Calculated properties

- amorphous InGaZnO4 (cooled at 270 K/ps), O atom (bonded to 1 In and 2 Ga at 1.84 to 2.21 Å), defect-free, quenched sample 3: LAK on r²SCAN geometries (remark: such values missed their lab check; a learned potential made the glass) nuclear quadrupole coupling constant C_Q of ¹⁷O 6.24 MHz